crystal, space group, case, method, remark, result
Al2Se3, Cc, -, r2SCAN and r2SCAN+rVV10, signs depend on the cell's orientation, ions' part of the Pockels coefficient (r33) -0.96 pm/V; ions' part of the Pockels coefficient (r21) -0.18 pm/V; ions' part of the Pockels coefficient (r62) -0.11 pm/V; ions' part of the Pockels coefficient (r23) 0.69 pm/V; ions' part of the Pockels coefficient (r11) -0.13 pm/V; ions' part of the Pockels coefficient (r42) 0.22 pm/V
CaZn(SO4)2, C2/m, electrons, r2SCAN + spin-orbit coupling, -, Seebeck coefficient at 600 K (doping 1e+18 per cm³) -507 μV/K; Seebeck coefficient at 600 K (doping 1e+19 per cm³) -311 μV/K; Seebeck coefficient at 600 K (doping 1e+20 per cm³) -134 μV/K
stannite Ag2CdSnS4, -, -, r2SCAN+rVV10, -, vibrational free energy (50 K) 30 meV/atom; vibrational free energy (100 K) 23 meV/atom; vibrational free energy (200 K) -2 meV/atom; vibrational free energy (298 K) -37 meV/atom; vibrational free energy (600 K) -187 meV/atom; vibrational free energy (1000 K) -446 meV/atom
Ca5Ir3O12, P-62m, calculated at 300 K, r2SCAN, "metallic, and in good metals electrons carry most of the heat; the lattice part leaves out scattering by electrons, so may be too high", lattice thermal conductivity 11 W/(m K); isotopically pure lattice thermal conductivity 12 W/(m K); lattice thermal conductivity in 100 nm grains 7.8 W/(m K); lattice thermal diffusivity 4.3 mm²/s; isochoric heat capacity 2.64 MJ/(m³ K); heat capacity weighted anharmonic linewidth percent of frequency 1.2
Cu3VTeS3, R3m, -, r2SCAN, -, strongest infrared line 444 cm-1; strongest infrared line's intensity 341 km/mol; total infrared intensity 494 km/mol; highest polar longitudinal frequency 451 cm-1
BaInAlTe4, P4/nbm, -, r2SCAN+rVV10 and r2SCAN, -, electron Frohlich coupling 0.651; electron polaron binding 13 meV; electron polaron mass 0.28 m_e; hole Frohlich coupling 1.32; hole polaron binding 27 meV; mean longitudinal polar phonon 20 meV
SbSiSe3, R-3, at 300 K, r2SCAN+rVV10, -, median speed (heat carriers along the worst direction) 1.2 km/s; median lifetime (heat carriers along the worst direction) 34 ps
SbO(AsO4), P212121, hole transport, HSE06 + spin-orbit coupling, "The holes are so heavy that they may hop rather than move in bands, which the calculation assumes", Seebeck coefficient at 900 K (doping 1e+18 per cm³) 807 μV/K; Seebeck coefficient at 900 K (doping 1e+19 per cm³) 608 μV/K; Seebeck coefficient at 900 K (doping 1e+20 per cm³) 409 μV/K; Seebeck coefficient at 900 K (doping 1e+21 per cm³) 206 μV/K
CaNi2O4, P2/c, -, r2SCAN+U, -, vibrational free energy (50 K) 69 meV/atom; vibrational free energy (100 K) 69 meV/atom; vibrational free energy (200 K) 62 meV/atom; vibrational free energy (298 K) 48 meV/atom; vibrational free energy (600 K) -29 meV/atom; vibrational free energy (1000 K) -187 meV/atom
Ag2HgI4, I-4, electrons, HSE06 + spin-orbit coupling, -, Seebeck coefficient at 900 K (doping 1e+18 per cm³) -488 μV/K; Seebeck coefficient at 900 K (doping 1e+19 per cm³) -295 μV/K; Seebeck coefficient at 900 K (doping 1e+20 per cm³) -143 μV/K; Seebeck coefficient at 900 K (doping 1e+21 per cm³) -66 μV/K
sodium silver nitrite, Fdd2, -, r2SCAN, signs depend on the cell's orientation, Pockels coefficient (r23) 5.73 pm/V; Pockels coefficient (r13) 2.81 pm/V; Pockels coefficient (r42) 1.97 pm/V; Pockels coefficient (r33) -1.09 pm/V; Pockels coefficient (r51) 0.25 pm/V
RuSbP, Pmn21, -, r2SCAN + spin-orbit coupling, "The undoped crystal's own electrons and holes change the coefficient by 10 μV/K or more up to 10¹⁸ per cm³ at 300 K, up to 10²⁰ at 600 K and up to 10²⁰ at 900 K, and the second set's often at heavier doping and lower temperature too. Those values hang on the gap, and on giving electrons and holes the same relaxation time. r2SCAN usually makes a gap too narrow. HSE06 gives these bands a gap of 0.61 eV", "undoped conductivity over relaxation time (a, 300 K) 0.023 ×10¹⁸ per Ω m s; undoped conductivity over relaxation time (a, 600 K) 0.65 ×10¹⁸ per Ω m s; undoped conductivity over relaxation time (a, 900 K) 2.9 ×10¹⁸ per Ω m s; undoped conductivity over relaxation time (b, 300 K) 0.042 ×10¹⁸ per Ω m s; undoped conductivity over relaxation time (b, 600 K) 1.0 ×10¹⁸ per Ω m s; undoped conductivity over relaxation time (b, 900 K) 3.8 ×10¹⁸ per Ω m s"